First-principles data

tetragonal intermetallic NbMo₂Pt (P4₂/mmc), rhenium dopant on a molybdenum site (Re_Mo), on 1 of 16 sublattice sites
functional: r2SCAN
density of states N(E) averaged over approximately E_F ± 0.4 eV: 1.038 states/eV per atom

tetragonal Cd₄SnS₅ (cadmium tin sulfide) (I4/mmm)
functional: rev-vdW-DF2
remark: doubtful: it includes the strain energy of another functional's geometry
formation energy: -0.64 eV/atom

tetragonal intermetallic Ni₄Cu₄Zn (001) surface (I4/mmm), 3.6-Å-thick slab
functional: r2SCAN
calculated electronic band gap: 0.00 eV

monoclinic PtTeSe₄ (C2/m), 2D form, 2 ML
functional: LDA
calculated electronic band gap: 0.21 eV

orthorhombic intermetallic V₄Pd (010) surface (Fmmm), 4.2-Å-thick slab
functional: HSE06
calculated electronic band gap: 0.00 eV

rhombohedral intermetallic PdAu₁₂In₆ (0001) surface (R3̄), 8.0-Å-thick slab
functional: optB88-vdW
remark: doubtful
density of states N(E) averaged over approximately E_F ± 0.2 eV: 0.278 states/eV per atom

orthorhombic MnCoB₂ (manganese cobalt boride) (Pmc2₁)
functional: LDA
density of states N(E) averaged over approximately E_F ± 0.4 eV: 0.837 states/eV per atom
spin polarization ratio near the Fermi energy: -16.40 %
largest local spin magnetic moment μ_spin: 1.390 μB

tetragonal Cs₂Sr₂AsSb (P4mm), neutral cesium vacancy (V_Cs) (9-fold site), supercell of 24 atoms
functional: r2SCAN+rVV10
remark: doubtful: the moment doesn't fit the electron count, so bands are partly filled on this k-mesh
total spin moment m_s of the cell: 0.785 μB
largest local spin magnetic moment μ_spin: 0.088 μB

orthorhombic Mn₂AlGaGe₂ (manganese aluminum gallium germanide) (Imma)
functional: HSE06
remark: doubtful
formation energy: -0.07 eV/atom

cubic intermetallic HfNb₃Rh₁₂ (Im3̄m)
functional: r2SCAN
density of states N(E) averaged over approximately E_F ± 0.4 eV: 0.629 states/eV per atom
alloy formation enthalpy from the Pm3̄m parent compounds NbRh₃ and HfRh₃: -9.772 meV per atom

Sr3NbAl2O9 (P-3m1), neutral Sr-on-Al antisite, 45-atom cell
functional: r2SCAN
density of states N(E) averaged over approximately E_F ± 0.4 eV: 0.359 states/eV per atom

orthorhombic intermetallic ScCo₄Al₈ (Immm), lead dopant on an aluminum site (Pb_Al) (next to 5 Al, 4 Co and 1 Sc), on 1 of 16 sublattice sites
functional: SOGGA
remark: doubtful: it includes the strain energy of another functional's geometry
ΔE_sub: 1.72 eV

rhombohedral InAlAsSb (R3m)
functional: HSE06
formation energy: -0.31 eV/atom

VCo3 (Pm-3m), Ni substituting for V, 1 in 8
functional: MS-PBEl
remark: doubtful
density of states N(E) averaged over approximately E_F ± 0.4 eV: 0.753 states/eV per atom
spin polarization ratio near the Fermi energy: -72.72 %
total spin moment m_s of the cell: 19.15 μB
largest local spin magnetic moment μ_spin: 1.323 μB

trigonal intermetallic Ir₃RhAl₆ (P3m1), neutral aluminum vacancy (V_Al) (site 1 of 6), supercell of 30 atoms
functional: BLYP
density of states N(E) averaged over approximately E_F ± 0.4 eV: 0.438 states/eV per atom

rhombohedral intermetallic Au₂AgCuIn (R3m)
functional: r2SCAN+SOC
density of states N(E) averaged over approximately E_F ± 0.2 eV: 0.291 states/eV per atom

Fe2Ni7 (P-62m), Co substituting for Fe, 1 in 6
functional: PBEsol
cell length a: 6.739 Å
c: 2.431 Å
mean dopant-site bond length (CN = 11): 2.426 Å
atomic volume change ΔΩ/Ω_0: -0.199 %

tetragonal intermetallic Ti₄WCo₃ (110) surface (P4/mmm), 10.7-Å-thick slab
functional: HSE06
remark: doubtful: it includes the strain energy of another functional's geometry
surface energy σ: 2.18 J/m²

Ba2Mg2Ga (C2/c), (010) surface, 11.1 Å film
functional: r2SCAN
calculated electronic band gap: 0.00 eV

cubic La₃Sb (lanthanum antimonide) (Pm3̄m), neutral nitrogen in an interstitial position (Nᵢ), supercell of 32 atoms
functional: HISS
density of states N(E) averaged over approximately E_F ± 0.4 eV: 0.919 states/eV per atom

Pd₂Se₃ (palladium selenide), 2D form
functional: HLE16
calculated width of the largest electronic gap close to E_F: 0.638 eV
calculated gap between the highest occupied and lowest unoccupied levels: 0.638 eV

Ru2Co3Ni2 (Cm)
functional: HSE06
remark: doubtful: it includes the strain energy of another functional's geometry
formation energy: 0.08 eV/atom

orthorhombic RbKAu₂S₂ (rubidium potassium gold sulfide) (Amm2)
functional: PBEsol+D3
calculated width of the largest electronic gap close to E_F: 1.962 eV
calculated gap between the highest occupied and lowest unoccupied levels: 1.962 eV

InAl7P2As6 (R3m), neutral Al vacancy (site 1 of 7), 48-atom cell, from the pure elements
functional: mBEEF
remark: doubtful: it includes the strain energy of another functional's geometry
defect formation energy: 4.96 eV